Simulation summary

orthorhombic In11 Ni6 Y5 (Cmmm)
functional: r²SCAN
unscreened plasma frequency: 2.41 eV
RMS Fermi velocity: 3.24 ×10⁵ m/s
product of electrical resistivity ρ and carrier mean free path λ: 30.3 ×10⁻¹⁶ Ω m²
lowest plasma frequency ωp: 1.52 eV
largest intraband plasma frequency: 3.29 eV
resistivity–mean free path product along the best axis: 17.9 ×10⁻¹⁶ Ω m²

rhombohedral Ag1 Au1 Ba6 Pd2 (R3)
functional: r²SCAN
unscreened plasma frequency: 1.63 eV
RMS Fermi velocity: 2.99 ×10⁵ m/s
product of electrical resistivity ρ and carrier mean free path λ: 59.5 ×10⁻¹⁶ Ω m²
lowest plasma frequency ωp: 1.56 eV
largest intraband plasma frequency: 1.76 eV
resistivity–mean free path product along the best axis: 53.5 ×10⁻¹⁶ Ω m²

triclinic F1 N1 Pd1 (P-1)
functional: r2SCAN+rVV10
unscreened plasma frequency: 1.46 eV
RMS Fermi velocity: 1.90 ×10⁵ m/s
product of electrical resistivity ρ and carrier mean free path λ: 51.4 ×10⁻¹⁶ Ω m²
lowest plasma frequency ωp: 0.86 eV
largest intraband plasma frequency: 2.02 eV
resistivity–mean free path product along the best axis: 31.3 ×10⁻¹⁶ Ω m²

rhombohedral Ir9 Sc2 Y1 (R-3m)
functional: r²SCAN
unscreened plasma frequency: 3.11 eV
RMS Fermi velocity: 2.35 ×10⁵ m/s
product of electrical resistivity ρ and carrier mean free path λ: 13.2 ×10⁻¹⁶ Ω m²
lowest plasma frequency ωp: 3.00 eV
largest intraband plasma frequency: 3.32 eV
resistivity–mean free path product along the best axis: 12.4 ×10⁻¹⁶ Ω m²

tetragonal In1 Pd6 Sc1 (P4/mmm)
functional: r²SCAN
unscreened plasma frequency: 4.16 eV
RMS Fermi velocity: 3.93 ×10⁵ m/s
product of electrical resistivity ρ and carrier mean free path λ: 13.1 ×10⁻¹⁶ Ω m²
lowest plasma frequency ωp: 3.57 eV
largest intraband plasma frequency: 4.42 eV
resistivity–mean free path product along the best axis: 12.1 ×10⁻¹⁶ Ω m²

Sc2Rh5In (Pbam)
functional: r²SCAN
unscreened plasma frequency: 3.01 eV
RMS Fermi velocity: 2.86 ×10⁵ m/s
product of electrical resistivity ρ and carrier mean free path λ: 17.4 ×10⁻¹⁶ Ω m²
lowest plasma frequency ωp: 2.86 eV
largest intraband plasma frequency: 3.14 eV
resistivity–mean free path product along the best axis: 16.7 ×10⁻¹⁶ Ω m²

orthorhombic Ge1 Pd1 Y2 (Amm2)
functional: r²SCAN
unscreened plasma frequency: 2.86 eV
RMS Fermi velocity: 4.27 ×10⁵ m/s
product of electrical resistivity ρ and carrier mean free path λ: 27.2 ×10⁻¹⁶ Ω m²
lowest plasma frequency ωp: 1.49 eV
largest intraband plasma frequency: 3.92 eV
resistivity–mean free path product along the best axis: 15.4 ×10⁻¹⁶ Ω m²

tetragonal Au4 Ba2 Ga3 Zn1 (P-4m2)
functional: r²SCAN
unscreened plasma frequency: 4.26 eV
RMS Fermi velocity: 5.21 ×10⁵ m/s
product of electrical resistivity ρ and carrier mean free path λ: 15.7 ×10⁻¹⁶ Ω m²
lowest plasma frequency ωp: 4.12 eV
largest intraband plasma frequency: 4.33 eV
resistivity–mean free path product along the best axis: 14.1 ×10⁻¹⁶ Ω m²

tetragonal Ge5 La8 Rh1 (I-4)
functional: r²SCAN
unscreened plasma frequency: 0.87 eV
RMS Fermi velocity: 1.43 ×10⁵ m/s
product of electrical resistivity ρ and carrier mean free path λ: 104 ×10⁻¹⁶ Ω m²
lowest plasma frequency ωp: 0.56 eV
largest intraband plasma frequency: 1.28 eV
resistivity–mean free path product along the best axis: 54.9 ×10⁻¹⁶ Ω m²

orthorhombic Al5 Ga1 Pd6 (Immm)
functional: r²SCAN
unscreened plasma frequency: 7.66 eV
RMS Fermi velocity: 10.4 ×10⁵ m/s
product of electrical resistivity ρ and carrier mean free path λ: 8.96 ×10⁻¹⁶ Ω m²
lowest plasma frequency ωp: 7.46 eV
largest intraband plasma frequency: 7.81 eV
resistivity–mean free path product along the best axis: 8.73 ×10⁻¹⁶ Ω m²

SrPd2SnSb (P4/nmm)
functional: r²SCAN
unscreened plasma frequency: 5.07 eV
RMS Fermi velocity: 6.91 ×10⁵ m/s
product of electrical resistivity ρ and carrier mean free path λ: 13.7 ×10⁻¹⁶ Ω m²
lowest plasma frequency ωp: 4.54 eV
largest intraband plasma frequency: 5.31 eV
resistivity–mean free path product along the best axis: 12.5 ×10⁻¹⁶ Ω m²

Pd3ZnIn3 (R-3m)
functional: r²SCAN
unscreened plasma frequency: 7.23 eV
RMS Fermi velocity: 9.99 ×10⁵ m/s
product of electrical resistivity ρ and carrier mean free path λ: 9.71 ×10⁻¹⁶ Ω m²
lowest plasma frequency ωp: 7.21 eV
largest intraband plasma frequency: 7.27 eV
resistivity–mean free path product along the best axis: 9.55 ×10⁻¹⁶ Ω m²

BaNi4Bi12 (Im-3)
functional: r2SCAN+rVV10
unscreened plasma frequency: 3.85 eV
RMS Fermi velocity: 4.96 ×10⁵ m/s
product of electrical resistivity ρ and carrier mean free path λ: 17.8 ×10⁻¹⁶ Ω m²

tetragonal Ba2 Ga1 Pd3 Sn4 (P-4m2)
functional: r²SCAN
unscreened plasma frequency: 4.37 eV
RMS Fermi velocity: 6.54 ×10⁵ m/s
product of electrical resistivity ρ and carrier mean free path λ: 17.3 ×10⁻¹⁶ Ω m²
lowest plasma frequency ωp: 2.68 eV
largest intraband plasma frequency: 5.01 eV
resistivity–mean free path product along the best axis: 13.3 ×10⁻¹⁶ Ω m²

cubic Au1 In1 La1 Zn1 (F-43m)
functional: r²SCAN
unscreened plasma frequency: 6.14 eV
RMS Fermi velocity: 9.21 ×10⁵ m/s
product of electrical resistivity ρ and carrier mean free path λ: 12.3 ×10⁻¹⁶ Ω m²

tetragonal La3 N5 V1 (I4/mcm)
functional: r²SCAN
unscreened plasma frequency: 2.01 eV
RMS Fermi velocity: 2.43 ×10⁵ m/s
product of electrical resistivity ρ and carrier mean free path λ: 32.7 ×10⁻¹⁶ Ω m²
lowest plasma frequency ωp: 1.69 eV
largest intraband plasma frequency: 2.15 eV
resistivity–mean free path product along the best axis: 29.4 ×10⁻¹⁶ Ω m²

tetragonal Ca1 La1 Rh2 (P4/mmm)
functional: r²SCAN
unscreened plasma frequency: 4.98 eV
RMS Fermi velocity: 7.75 ×10⁵ m/s
product of electrical resistivity ρ and carrier mean free path λ: 15.5 ×10⁻¹⁶ Ω m²
lowest plasma frequency ωp: 3.81 eV
largest intraband plasma frequency: 5.47 eV
resistivity–mean free path product along the best axis: 13.0 ×10⁻¹⁶ Ω m²

orthorhombic Ge4 La1 Pt2 Y1 (Immm)
functional: r²SCAN
unscreened plasma frequency: 3.41 eV
RMS Fermi velocity: 5.22 ×10⁵ m/s
product of electrical resistivity ρ and carrier mean free path λ: 24.3 ×10⁻¹⁶ Ω m²
lowest plasma frequency ωp: 2.45 eV
largest intraband plasma frequency: 4.14 eV
resistivity–mean free path product along the best axis: 18.1 ×10⁻¹⁶ Ω m²

tetragonal Ga4 Ir5 Ta1 (P4/mmm)
functional: r²SCAN
unscreened plasma frequency: 5.36 eV
RMS Fermi velocity: 7.78 ×10⁵ m/s
product of electrical resistivity ρ and carrier mean free path λ: 14.9 ×10⁻¹⁶ Ω m²
lowest plasma frequency ωp: 4.95 eV
largest intraband plasma frequency: 5.55 eV
resistivity–mean free path product along the best axis: 12.9 ×10⁻¹⁶ Ω m²

cubic Cu3 Ge1 (Pm-3m)
functional: r²SCAN
unscreened plasma frequency: 8.53 eV
RMS Fermi velocity: 10.8 ×10⁵ m/s
product of electrical resistivity ρ and carrier mean free path λ: 7.37 ×10⁻¹⁶ Ω m²

Sc2TiNiIr2Al3 (Amm2)
functional: r²SCAN
unscreened plasma frequency: 2.86 eV
RMS Fermi velocity: 3.13 ×10⁵ m/s
product of electrical resistivity ρ and carrier mean free path λ: 21.0 ×10⁻¹⁶ Ω m²
lowest plasma frequency ωp: 2.53 eV
largest intraband plasma frequency: 3.41 eV
resistivity–mean free path product along the best axis: 17.1 ×10⁻¹⁶ Ω m²

monoclinic Ca1 O9 W3 (P2₁/m)
functional: r2SCAN+U
unscreened plasma frequency: 2.30 eV
RMS Fermi velocity: 4.92 ×10⁵ m/s
product of electrical resistivity ρ and carrier mean free path λ: 51.6 ×10⁻¹⁶ Ω m²
lowest plasma frequency ωp: 0.62 eV
largest intraband plasma frequency: 3.70 eV
resistivity–mean free path product along the best axis: 23.4 ×10⁻¹⁶ Ω m²

SrMnGe2 (P21/m)
functional: r²SCAN
unscreened plasma frequency: 3.02 eV
RMS Fermi velocity: 4.89 ×10⁵ m/s
product of electrical resistivity ρ and carrier mean free path λ: 28.5 ×10⁻¹⁶ Ω m²
lowest plasma frequency ωp: 1.80 eV
largest intraband plasma frequency: 3.97 eV
resistivity–mean free path product along the best axis: 17.0 ×10⁻¹⁶ Ω m²

monoclinic Mn1 Ni2 Te3 (C2/m)
functional: r²SCAN
unscreened plasma frequency: 2.99 eV
RMS Fermi velocity: 3.43 ×10⁵ m/s
product of electrical resistivity ρ and carrier mean free path λ: 20.1 ×10⁻¹⁶ Ω m²
lowest plasma frequency ωp: 2.00 eV
largest intraband plasma frequency: 4.05 eV
resistivity–mean free path product along the best axis: 11.4 ×10⁻¹⁶ Ω m²